DFT results

DFT-r2SCAN gives rhombohedral CaCN₂ (R3̄m) (pressurized to 8 GPa) a mh* (harmonic average over directions) of 0.788 m_0.
TASK gives tetragonal Sr₂ZnN₂ (I4/mmm) ((001) biaxial strain, ε∥ = +2.25%, ε⊥ = 0) (remark: doubtful) a mh* (harmonic average over directions) of 1.033 m_0.
GFN1-xTB (tight binding) predicts that zincblende BP (F4̄3m) (shear strain of +1.12% between the [110] and [001] directions) has a mh* (harmonic average over directions) of 0.238 m_0, an E_strain of 0.740 meV atom⁻¹ and a shear stress of 1.779 GPa.
DFT-PBEsol predicts that tetragonal In₃GaP₄ (P4̄m2) has a mh* (harmonic average over directions) of 0.137 m_0, a G_VRH of 35.82 GPa, a Hill-averaged Young's modulus of 91.89 GPa, an elastic modulus C11 of 125.1 GPa and an elastic modulus C12 of 30.52 GPa.
r2SCAN+D3(BJ) gives trigonal CaBe₂P₂ (P3̄m1) a mh* (harmonic average over directions) of 0.274 m_0.
Experimentally, unstrained SiC (α, hexagonal, P63mc) has a hole mass of 1 m_e. GFN1-xTB (tight binding) gives wurtzite SiC (shear strain of +1.5% between the [0001] and [112̄0] directions) a mh* (harmonic average over directions) of 1.052 m_0, an E_strain of 0.853 meV atom⁻¹ and a shear stress of 1.611 GPa.
RPBE+D3 predicts that orthorhombic In₂AlN₃ (Imm2) has a mh* (harmonic average over directions) of 0.236 m_0.
GLLB-SC predicts that brucite-type ZnH₂O₂ (remark: doubtful) has a mh* (harmonic average over directions) of 1.295 m_0.
DFT-PBEsol gives tetragonal Cd₃STe₂ (I4̄m2) a mh* (harmonic average over directions) of 0.147 m_0.
AM05 predicts that GaAl3N4 (I-42m) (-1.5% biaxial strain in the (100) plane) (remark: doubtful) has a mh* (harmonic average over directions) of 0.636 m_0.
As measured, unstrained C (diamond, Fd-3m) has a hole mass of 0.75 m_e (300 K, density-of-states). DFT-r2SCAN gives C (Fd-3m) (+1.6% biaxial strain in the (001) plane, other dimensions held) a mh* (harmonic average over directions) of 0.314 m_0, an E_strain of 9.906 meV atom⁻¹ and a mean biaxial stress (tension positive) of 18.50 GPa.
PBE+D3 gives cubic Mg₃CdTe₄ (P4̄3m) a mh* (harmonic average over directions) of 0.357 m_0.
revPBE gives HfSiC2 (P3m1) (-1.6% biaxial strain in the (0001) plane) a mh* (harmonic average over directions) of 0.543 m_0, an E_strain of 5.622 meV atom⁻¹ and a mean biaxial stress (tension positive) of -4.204 GPa.
DFT-PBE predicts that YAlN2 (P4/nmm) has a mh* (harmonic average over directions) of 0.416 m_0.
mBJ gives α-quartz SiO₂ (P3₁21) ((0001) biaxial strain, ε∥ = +2%, ε⊥ = 0) (remark: doubtful) a mh* (harmonic average over directions) of 4.308 m_0.
GLLB-SC gives cubic Ba₃SrF₈ (Pm3̄m) a mh* (harmonic average over directions) of 2.278 m_0.
revTPSS predicts that tetragonal In₄P₃As (I4̄2m) has a mh* (harmonic average over directions) of 0.102 m_0.
As measured, unstrained AlN (P63mc) has a shear modulus of 131 GPa (ceramic, average over several tests, plate impact tests), a C11 of 410 GPa and a C12 of 148.5 GPa (single crystal, ultrasonic pulse-echo). As measured, unstrained AlN (hexagonal, P63mc) has a Young's modulus of 310 GPa. DFT-PBEsol gives AlN (biaxially strained by +1.5% in the (0001) plane) a mh* (harmonic average over directions) of 0.637 m_0, a G_VRH of 116.8 GPa, a Hill-averaged Young's modulus of 289.4 GPa, an elastic modulus C11 of 353.9 GPa and an elastic modulus C12 of 116.3 GPa.
RPBE predicts that tetragonal CdInGaTe₄ (I4̄) has a mh* (harmonic average over directions) of 0.203 m_0.
DFT-PBEsol gives LiF (biaxially strained by +1% in the (111) plane) (remark: doubtful) a mh* (harmonic average over directions) of 2.277 m_0.
DFT-PBEsol gives hexagonal Li₃As (P6₃/mmc) a mh* (harmonic average over directions) of 0.492 m_0, a G_VRH of 31.60 GPa, a Hill-averaged Young's modulus of 73.62 GPa, an elastic modulus C11 of 92.42 GPa and an elastic modulus C12 of 19.71 GPa.
PBE+D3 predicts that trigonal MgGeN₂ (P3m1) (biaxially strained by -3% in the (0001) plane) (remark: doubtful) has a mh* (harmonic average over directions) of 0.498 m_0.
Experimentally, unstrained CdS (wurtzite, P63mc) has a hole mass of 0.8 m_e. PBEsol+D3 predicts that zinc-blende CdS (F-43m) (+2.4% biaxial strain in the (001) plane) has a mh* (harmonic average over directions) of 0.293 m_0, an E_strain of 3.890 meV atom⁻¹ and a mean biaxial stress (tension positive) of 1.035 GPa.
DFT-PBE predicts that trigonal GaBNP (P3m1) (biaxially strained by -3% in the (0001) plane) has a mh* (harmonic average over directions) of 0.402 m_0.